Calculated properties

Task: estimate the HSE06-D3(BJ)//r2SCAN+rVV10 result for the reaction N-H* + SiH2(NEt2)2 → N-SiH(NEt2)2* + H2 (SiH2(NEt2)2 = bis(diethylamino)silane) on non-crystalline Si3N4 with 4.3 surface NH2 and 4.3 surface NH per square nanometer (slab cell with a surface area of 2.33 nm²) (remark: not checked against measurements; its edge-sharing tetrahedra may be unusually reactive; one patch of a glass that a learned potential made; the slab has a lower form).
Answer: ΔE_rxn (separated reactants → adsorbed products) -1.04 eV, reaction energy from the separated reactants to the separated products -0.93 eV, reaction energy from the separated reactants to the separated products, with the surface annealed -1.49 eV and by-product desorption energy 0.11 eV

Task: estimate the rev-vdW-DF2//r2SCAN+rVV10 result for the reaction CoCp2 → C10H9Co* + H* (by C-H scission; CoCp2 = bis(cyclopentadienyl)cobalt) at a full inhibitor layer of aniline (bound by aniline → C6H6N* + ½ H2; 2.0 per nm²) on Co(0001) (clean surface) (slab cell with a surface area of 1.47 nm²) (remark: not checked against measurements; its electronic state is in doubt; the inhibitors move aside, over an unknown barrier).
Answer: ΔE_rxn (separated reactants → adsorbed products) -1.02 eV

Q: What does HSE06-D3(BJ)//r2SCAN+rVV10 give for the reaction O-[C4H12NSi]* + Hf(MeCp)2Me2 → O-Hf(MeCp)2Me* + [C4H12NSi]Me (Hf(MeCp)2Me2 = dimethylbis(methylcyclopentadienyl)hafnium) at a full inhibitor layer of bis(dimethylamino)dimethylsilane (bound by SiMe2(NMe2)2 + H* → SiC4H12N* + C2H7N; 1.7 per nm²), less one molecule per cell, on a-HfO2 slab with 6.7 surface OH per nm² (slab cell with a surface area of 1.19 nm²) (remark: not checked against measurements; one patch of a glass that a learned potential made; other bonds change too)?
A: The ΔE_rxn (separated reactants → adsorbed products) is -1.64 eV and the reaction energy from the separated reactants to the separated products is -0.24 eV.

Task: estimate the rev-vdW-DF2 result for the step in which adsorbed Mo(CH3)F5 and adsorbed H react to give adsorbed MoF5 and adsorbed CH4 on Mo(111) (remark: this method puts whole depositions too far uphill).
Answer: reaction energy at infinite separation of the adsorbed species -0.63 eV

Task: estimate the r2SCAN+rVV10 result for the reaction MoO2Br2 → MoOBr2(H)* + O* (in which its Mo-O bond parts, with what it took from the surface in brackets) on Si(100) (2×1) reconstructed surface with every dimer atom capped by one H (slab cell with a surface area of 1.18 nm²) (remark: not checked against measurements).
Answer: ΔE_rxn (separated reactants → adsorbed products) -1.42 eV

Task: estimate the r2SCAN+rVV10 result for the etch step *WOF2 + *F → WOF3(g) (the W is an adatom, and takes F from the terrace) on W(110) with a terrace F coverage of 8.0 nm⁻² (A = 1.13 nm² per surface cell) (remark: not checked against measurements; the open-shell product is less sure).
Answer: reaction energy including product desorption 4.54 eV and E_des of the gaseous product 4.59 eV

Task: estimate the optB88-vdW//r2SCAN+rVV10 result for the reaction HfI4 → HfI3* + I* at a full inhibitor layer of 3-hexyne (bound by hexyne → C6H9* + ½ H2; 3.2 per nm²), less one molecule per cell, on Ru(0001) (clean surface) (slab cell with a surface area of 1.57 nm²) (remark: not checked against measurements; other bonds change too; the inhibitors move aside, over an unknown barrier).
Answer: ΔE_rxn (separated reactants → adsorbed products) -1.34 eV

Task: estimate the rev-vdW-DF2 result for splitting of chemisorbed CH3OH into adsorbed CH2OH and a hydrogen adatom on Si-terminated CoSi2(111) (remark: not checked against measurements).
Answer: reaction energy at infinite separation of the adsorbed species 0.17 eV

Task: estimate the optB88-vdW//rev-vdW-DF2 result for the step NH3* + Cl* → NH2* + HCl* on TaSi2(10-12) with Si termination (remark: not checked against measurements).
Answer: reaction energy at infinite separation of the adsorbed species 0.72 eV

Q: What does optB88-vdW//rev-vdW-DF2 give for the splitting of surface-bound SiCl into adsorbed chlorine and silicon atoms on Si-terminated tetragonal MoSi2(112) (remark: not checked against measurements; the surface itself rearranges)?
A: The reaction energy at infinite separation of the adsorbed species is -0.61 eV.

Task: estimate the rev-vdW-DF2 result for the rearrangement of adsorbed Ta(CH3O)(NH3) to adsorbed Ta(CH3OH)(NH2) on the N-terminated (10-11) surface of ε-TaN (remark: this method puts whole depositions too far uphill).
Answer: reaction energy at infinite separation of the adsorbed species 0.57 eV

Q: What does optB88-vdW//rev-vdW-DF2 give for bond cleavage in SiH4* giving SiH3* + H* on Si-terminated C54-TiSi2(111) after preadsorption of 17.6 Ti atoms nm⁻² (lateral cell area: 1.36 nm²) (remark: not checked against measurements; an adsorbed state may be short-lived; it may split as it lands; the program warned about an electronic state)?
A: The reaction energy at infinite separation of the adsorbed species is -2.43 eV.

Task: estimate the optB88-vdW//rev-vdW-DF2 result for loss of one F atom from adsorbed WOF3 to the surface, forming WOF2* and F*, on Si-terminated WSi2(112) in the tetragonal phase (remark: this method puts whole depositions too far uphill).
Answer: reaction energy at infinite separation of the adsorbed species -0.42 eV

Q: What does RPBE//rev-vdW-DF2 give for Si(CH3)3* dissociation into Si(CH3)2* and CH3* on Ir(111) (remark: not checked against measurements)?
A: The reaction energy at infinite separation of the adsorbed species is -0.42 eV.

Task: estimate the r2SCAN+rVV10 result for the reaction [C4H9S]* + Hf(OiPr)4 → OiPr* + [C4H9S]Hf(OiPr)3 (Hf(OiPr)4 = tetraisopropoxohafnium) at a full inhibitor layer of butanethiol (bound by BuSH → C4H9S* + ½ H2; 6.1 per nm²), less one molecule per cell, on Cu(111) (clean surface) (slab cell with a surface area of 1.48 nm²) (remark: not checked against measurements; a surface atom is drawn up, over an unknown barrier; the separated products may be too high).
Answer: reaction energy from the separated reactants to the separated products 2.46 eV

Task: estimate the optB88-vdW//r2SCAN+rVV10 result for the reaction [C2H3O2]* + Ta(NMe2)5 → NMe2* + [C2H3O2]Ta(NMe2)4 (Ta(NMe2)5 = pentakis(dimethylamido)tantalum) at a full inhibitor layer of acetic acid (bound by AcOH + OH* → C2H3O2* + H2O; 3.4 per nm²), less one molecule per cell, on a-SiO2 slab with 4.1 surface OH per nm² (slab cell with a surface area of 1.45 nm²) (remark: not checked against measurements; one patch of a glass that a learned potential made; the separated products may be too high; the slab has a lower form).
Answer: reaction energy from the separated reactants to the separated products -0.38 eV